Simulation summary

- rhombohedral InBNSb (No. 160): PBEsol (remark: without LO-TO splitting) highest optical phonon frequency at Γ 891 cm⁻¹
- tetragonal TiZrHf2O8 (No. 111), +2.4% isotropic strain within the (001) plane: PW91 average volume per atom 11.4 Å³ per atom
- MoRu4 (P-6m2), -1% biaxial strain in the (0001) plane: PBEsol lattice strain perpendicular to the (0001) planes 0.630 %
- gamma-Li3AsO4, +1.5% isotropic strain within the (001) plane: PBE (remark: doubtful: the differences between the cells may be largely numerical noise or rounding) CBM effective mass 0.62 m₀